First-principles data

1. NaLiCuPS4 (I-4, No. 82), under biaxial strain of -1.6% in the (001) plane: GGA-PBEsol softest optical mode frequency at q = 0 (negative if unstable) 62.86 cm-1, ε∞ (isotropic average) 5.723, static refractive index n(0) averaged over directions 2.392, birefringence Δn (ne − no) 0.040
2. ZrSnSe2Te2 (P2/m, No. 10): r2SCAN+rVV10 formation energy -0.76 eV/atom
3. SrPb3S4 (Pm-3m): LDA formation energy -1.06 eV/atom
4. Co2NbSi2 (I4/mmm, No. 139), under biaxial strain of +1.6% in the (100) plane: BLYP electronic density of states near the Fermi level (within about 0.2 eV) 0.511 states/eV per atom